According to r²SCAN+rVV10, monoclinic (P21/c) ZrO2 with Ge on 3.12% of the cation sites and uncompensated vacancies on 1.56% of the O sites (stress-free, one quasi-random Zr31GeO63 cell) has an effective coordination number of Ge of 3.0, a mean bond length of Ge of 1.962 Å, an effective coordination number of Zr of 6.6, a mean bond length of Zr of 2.139 Å, an effective coordination number of O of 3.4 and a mean bond length of O of 2.136 Å.
According to r²SCAN+rVV10, monoclinic (P21/c) Hf0.5Zr0.5O2 with Ge on 6.25% of the cation sites (clamped to the polar phase's (111) plane at +2% biaxial strain, in its own lowest orientation, one quasi-random Hf15Zr15Ge2O64 cell) has an effective coordination number of Ge of 5.7, a mean bond length of Ge of 1.936 Å, an effective coordination number of Hf of 6.7, a mean bond length of Hf of 2.124 Å, an effective coordination number of Zr of 6.6 and a mean bond length of Zr of 2.132 Å.
At the r²SCAN+rVV10 level, non-polar orthorhombic (Pbcn) Hf₀.₅Zr₀.₅O₂ with Ge on 3.12% of the cation sites and uncompensated vacancies on 1.56% of the O sites (no applied stress, one SQS realization with cell contents Zr₁₆Hf₁₅GeO₆₃) shows an effective coordination number of Ge of 4.1, a mean bond length of Ge of 2.068 Å, an effective coordination number of Hf of 5.8, a mean bond length of Hf of 2.077 Å, an effective coordination number of Zr of 5.7 and a mean bond length of Zr of 2.092 Å.